Q: What does TDDFT on the F centre (PBE0, in an embedded cluster) give for rock salt MgO?
A: The band-averaged optical absorption energy of the F centre calculated with TD-DFT is 5.39 eV, the lowest F-center absorption energy (TDDFT) is 5.39 eV and the TD-DFT splitting of the F-centre absorption band is 0.00 eV.

Q: What does TDDFT on the F centre (PBE0, in an embedded cluster) give for Ca2 Cl7 Rb3 (I4/mmm, No. 139)?
A: The band-averaged optical absorption energy of the F centre calculated with TD-DFT is 2.77 eV, the lowest F-center absorption energy (TDDFT) is 2.36 eV and the TD-DFT splitting of the F-centre absorption band is 1.21 eV.

Task: estimate the TDDFT on the F centre (PBE0, in an embedded cluster) result for CsRb3MgBr6 (R-3c).
Answer: band-averaged optical absorption energy of the F centre calculated with TD-DFT 2.38 eV, lowest F-center absorption energy (TDDFT) 1.97 eV and TD-DFT splitting of the F-centre absorption band 0.75 eV

Q: What does TDDFT on the F centre (PBE0, in an embedded cluster) give for NaCaOF (P4/mmm) (anion: O)?
A: The band-averaged optical absorption energy of the F centre calculated with TD-DFT is 4.01 eV, the lowest F-center absorption energy (TDDFT) is 3.37 eV and the TD-DFT splitting of the F-centre absorption band is 0.97 eV.

Task: estimate the TDDFT on the F centre (PBE0, in an embedded cluster) result for Mg4Al6O12S (I-43m).
Answer: band-averaged optical absorption energy of the F centre calculated with TD-DFT 3.29 eV, lowest F-center absorption energy (TDDFT) 3.29 eV and TD-DFT splitting of the F-centre absorption band 0.00 eV

Task: estimate the TDDFT on the F centre (PBE0, in an embedded cluster) result for Mg2SeS (Pnma).
Answer: band-averaged optical absorption energy of the F centre calculated with TD-DFT 2.85 eV, lowest F-center absorption energy (TDDFT) 2.60 eV and TD-DFT splitting of the F-centre absorption band 0.40 eV

Q: What does TDDFT on the F centre (PBE0, in an embedded cluster) give for ordered Ba0.75Sr0.25F2 (I4/mmm, No. 139)?
A: The band-averaged optical absorption energy of the F centre calculated with TD-DFT is 2.36 eV, the lowest F-center absorption energy (TDDFT) is 2.08 eV and the TD-DFT splitting of the F-centre absorption band is 0.52 eV.

Task: estimate the TDDFT on the F centre (PBE0, in an embedded cluster) result for Ba1 Cs2 F4 (I4/mmm, No. 139).
Answer: band-averaged optical absorption energy of the F centre calculated with TD-DFT 2.02 eV, lowest F-center absorption energy (TDDFT) 1.84 eV and TD-DFT splitting of the F-centre absorption band 0.56 eV

Q: What does TDDFT on the F centre (PBE0, in an embedded cluster) give for ordered Na0.25Li0.75F (Pm-3m, No. 221)?
A: The band-averaged optical absorption energy of the F centre calculated with TD-DFT is 4.65 eV, the lowest F-center absorption energy (TDDFT) is 4.65 eV and the TD-DFT splitting of the F-centre absorption band is 0.00 eV.

Q: What does TDDFT on the F centre (PBE0, in an embedded cluster) give for ordered Sr0.5Ca0.5O (P4/mmm, No. 123)?
A: The band-averaged optical absorption energy of the F centre calculated with TD-DFT is 3.46 eV, the lowest F-center absorption energy (TDDFT) is 3.19 eV and the TD-DFT splitting of the F-centre absorption band is 0.83 eV.

Task: estimate the TDDFT on the F centre (PBE0, in an embedded cluster) result for Cl4 Cs2 Mg1 (I4/mmm, No. 139).
Answer: band-averaged optical absorption energy of the F centre calculated with TD-DFT 2.52 eV, lowest F-center absorption energy (TDDFT) 2.23 eV and TD-DFT splitting of the F-centre absorption band 0.44 eV

Task: estimate the TDDFT on the F centre (PBE0, in an embedded cluster) result for ordered Sr0.75Ca0.25O (Pm-3m, No. 221).
Answer: band-averaged optical absorption energy of the F centre calculated with TD-DFT 3.24 eV, lowest F-center absorption energy (TDDFT) 3.24 eV and TD-DFT splitting of the F-centre absorption band 0.00 eV